First-principles data

Task: estimate the r2SCAN meta-GGA result for TaAg (P4/nmm).
Answer: atomic volume 18 Å³ per atom

Q: What does DFT (PBEsol) give for lacunar spinel Mo4GaSe8 (-1.6% biaxial strain in the (001) plane)?
A: The density ρ is 7.077 g/cm3, the mean nearest-neighbor separation is 2.432 Å, the shortest Se–X distance (X in the first shell) is 2.404 Å, the longest Se bond length in the first coordination shell is 2.709 Å and the εzz (z normal to the (001) plane) is 1.385 %.

Q: What does rev-vdW-DF2 give for Ge4S2SeTe (Pm) (+2% biaxial strain in the (001) plane, other dimensions held) (remark: doubtful)?
A: The longest Te bond length in the first coordination shell is 3.451 Å.

Q: What does PET-OMat-S (machine-learned potential) give for Pt2MnGa (Fm-3m) (on the lattice of Co2MnGa) (remark: without LO-TO splitting)?
A: The highest phonon wavenumber at q = 0 (without LO–TO splitting) is 331 cm^-1.

Task: estimate the DFT (PBE) result for ZrNbCN (P3m1).
Answer: density of states N(E) averaged over approximately EF ± 0.2 eV 0.206 states/eV per atom, average Fermi velocity 4.714 10⁵ m/s, unscreened plasma energy averaged over polarisation directions 3.454 eV, bare in-plane plasma frequency ωp,ab 2.893 eV, unscreened plasma frequency along c 4.363 eV and ⟨ρλ⟩ (orientational average) 23.06 10⁻¹⁶ Ω m²

Task: estimate the DFT (PBEsol) result for In2GaTe2Se (Immm).
Answer: atomic volume 26 Å³ per atom

Q: What does DFT (PBE) give for SnC (P3m1)?
A: The formation energy is 0.8 eV/atom.

Q: What does GLLB-SC give for CaCl2-type CaBr2?
A: The conduction-band effective mass is 0.36 m0.

Task: estimate the r2SCAN+D3(BJ) result for HfSn3S8 (P-4m2) (at 1.5 GPa).
Answer: volume strain εV -3.086 %

Task: estimate the PET-OMat-S (machine-learned potential) result for ZrW5N6 (P-31m).
Answer: atomic volume 11 Å³ per atom

Q: What does r2SCAN meta-GGA give for RbInTe2 (I4/mcm)?
A: The formation energy is -0.9 eV/atom.

Q: What does PET-OMat-S (machine-learned potential) give for L10 NiFe (P4/mmm) (started as P4/mmm)?
A: The energy relative to the CsCl-type phase is -143.9 meV per atom.